Computed values

amorphous mixed oxide of indium, gallium and zinc in the atomic proportions 4:1:1, O atom (neighbours Ga at 1.88 Å (which has 4 O), Zn at 1.93 Å (4 O), Zn at 2.00 Å (4 O), In at 2.39 Å (6 O)), pristine, quenched model 7
functional: r2SCAN ΔSCF
remark: not checked against measurements; a learned potential made the glass
O 1s binding energy relative to the average for oxygen in the defect-free film: 0.13 eV

α-cristobalite SiO2(101) surface with 4.9 single silanol groups per nm², O atom (in C13H17O4Zr; bonded to C and O; accepting an H bond from O; one of 2 alike) of the adsorbed product of the step O-Zr(MeCp)2(OMe)* + O3 → O-Zr(MeCp)(OMe)(MeCpO3)* (earlier: Zr(MeCp)2Me(OMe) binds at O-H and loses Me as CH4), areal coverage of 0.61 per square nanometer
functional: r2SCAN on r2SCAN+rVV10 geometries
remark: the product may have lower forms; less sure, as electrons probably drifted into a level that the hole pulls down
QTAIM charge of O in the presence of the core hole, including the hole's charge: -0.35 e
adsorbate's uptake of Bader electrons in response to core ionisation (overstates the charge transfer): 0.08

gaseous Y(NH2)(NMe2), name: amido(dimethylamido)yttrium
functional: ωB97M-V//ωB97X-D3(BJ)
remark: not checked against measurements
adiabatic ionisation energy: 5.23 eV

single titanium atom on the (100) face of iron
functional: transition-state theory on r2SCAN+rVV10 with RPBE's prefactor
remark: this method missed its lab check on barriers; functionals disagree on its spin; the prefactor is assumed, and may be tenfold off
single-path rate of place exchange between adatom and surface atom at 25 °C: 8.6e-06 s⁻¹
single-path rate of place exchange between adatom and surface atom at 100 °C: 0.032 s⁻¹
single-path rate of place exchange between adatom and surface atom at 250 °C: 380 s⁻¹
single-path rate of place exchange between adatom and surface atom at 400 °C: 69000 s⁻¹

NH2/NH3 (3:1) on GaN(0001), one ligand per top Ga atom, recoil ejection of NH3 from the surface, one run with NH3 recoiling as a unit at an initial 2.521 eV along the outward normal, bound to the surface by 1 N–Ga bond, its N starting 0.55 Å below the uppermost atom, 1.05 nm² supercell at 0 K
functional: r2SCAN molecular dynamics
remark: may be off, as the trajectory didn't conserve energy well
maximum atomic displacement in the slab as the NH3 clears the surface: 0.77 angstrom

Al(N(CH3)2) adsorbed on Al/Rh-terminated RhAl(110) precovered with 5.9 P per nm², supercell area of 1.01 nm²
functional: RPBE//rev-vdW-DF2
remark: the same calculation in rev-vdW-DF2 missed its lab check on clean surfaces; the surface itself rearranges
formation energy ΔE_f with respect to solid aluminum and gaseous CH4, NH3 and H2: 0.91 eV
adsorption energy relative to that on the clean surface (positive = destabilized): 0.15 eV

zinc-blende GaAs (space group F-43m), Si on Ga's site next to a vacancy of Ga, in its lowest form at each charge
functional: r2SCAN
remark: the spin is unsure
relaxation volume in charge state 0: -17.0 Å3
(dE_f/dε_∥)_min over orientations, (001) biaxial strain, tension positive, q = 0: 59 meV/%
(dE_f/dε_∥)_max over orientations, (001) biaxial strain, tension positive, q = 0: 102 meV/%
strain derivative of the defect formation energy for uniaxial stress along [110] (tensile strain positive), charge state 0, minimum over defect orientations: -3 meV/%
strain derivative of the defect formation energy for uniaxial stress along [110] (tensile strain positive), charge state 0, maximum over defect orientations: 65 meV/%

Te-doped InGaZnO4 (R3m, 11.1% of In sites substituted, 1.4×10²¹ cm⁻³), ordered uncharged dopants of point symmetry m, crystal with separate gallium and zinc layers, r2SCAN-optimized lattice of the undoped material, spin-orbit effects ignored
functional: LAK on r2SCAN geometries
remark: not checked against measurements; another form is close in energy, and other methods may prefer it
electron Fermi energy referenced to the conduction band edge: 0.999 eV